compound; theory; remark; reaction energy (electronic) [eV]; thermodynamic driving force as ΔG of reaction at 200 °C, each gas at 1 bar [eV]; thermodynamic driving force as ΔG of reaction at 300 °C, each gas at 1 bar [eV]; thermodynamic driving force as ΔG of reaction at 400 °C, each gas at 1 bar [eV]
the reaction Ti(C6H6)2(g) + SiH4(g) → TiSi(s) + 2 C6H6(g) + 2 H2(g); r2SCAN+rVV10//rev-vdW-DF2; this method missed its lab check, putting depositions too far uphill; -1.61; -2.74; -2.97; -3.20
overall reaction Pt(CH3)2(CO)2(g) + 2 H2O(g) → Pt(s) + 4 CO(g) + 5 H2(g); RPBE//rev-vdW-DF2; this method missed its lab check, putting depositions too far uphill; 4.74; 0.14; -0.59; -1.33